First-principles data

According to r²SCAN+rVV10, a 2-atom Ir cluster on bare monoclinic ZrO2(-111) (lowest flat-lying form) has a smallest Ir-Ir separation within the cluster of 2.34 Å, a min. distance to a surface oxygen atom of 2.05 Å, a Q_Bader of the cluster of -0.07 e, a cluster-projected net spin moment, Hirshfeld scheme of 1.8 Bohr magnetons and an E_adh (vs. isolated cluster at its as-adsorbed geometry, positive if bound) of 4.59 eV.